Task: estimate the HSE06@PBE result for Al2PSb (P3m1, trigonal).
Answer: calculated smallest direct gap 0.889 eV

Q: What does PBE give for B2 CaPd?
A: The elastic Debye temperature is 233.1 K.